When Ga$_2$Y$_4$N (#139) is calculated with r²SCAN, the bulk elastic modulus is 78 GPa.

We ran r²SCAN on Zr10Ga3Bi3 (P-62m) and found that its bulk elastic modulus is 111 GPa.

When IrNi$_8$Y$_3$ (#166) is calculated with r²SCAN, the bulk elastic modulus is 154 GPa.

When Al$_2$Ga$_3$Y$_3$O$_{12}$ (#230) is calculated with r²SCAN, the bulk elastic modulus is 180 GPa.

When SnSrB$_2$S$_6$ (#148) is calculated with r²SCAN, the bulk elastic modulus is 51 GPa.

We ran r²SCAN on RuMn$_2$Ti$_3$ (#123) and found that its bulk elastic modulus is 101 GPa.

We ran r2SCAN+U on RuPdMnO$_6$ (#15) and found that its bulk elastic modulus is 162 GPa.

We ran r²SCAN on RhNb$_2$Ti$_2$ (#139) and found that its bulk elastic modulus is 170 GPa.

When Ta3Ge (I-4) is calculated with r²SCAN, the bulk elastic modulus is 211 GPa.

We ran r2SCAN+rVV10 on CuBaAs (#187) and found that its bulk elastic modulus is 60 GPa.

When Ca5Zr3F22 (P21212) is calculated with r²SCAN, the bulk elastic modulus is 92 GPa.

We ran r²SCAN on Bi7Ta3O18 (P1) and found that its bulk elastic modulus is 83 GPa.

When Mn$_2$Bi$_3$Sb$_3$O$_{14}$ (#166) is calculated with r2SCAN+U, the bulk elastic modulus is 167 GPa.

We ran r2SCAN+U on Co$_2$NiBaF$_8$ (#2) and found that its bulk elastic modulus is 56 GPa.

We ran r²SCAN on SnAl$_3$Zn$_4$La$_2$ (#115) and found that its bulk elastic modulus is 74 GPa.

We ran r²SCAN on SnIn$_2$Mg$_8$ (#12) and found that its bulk elastic modulus is 45 GPa.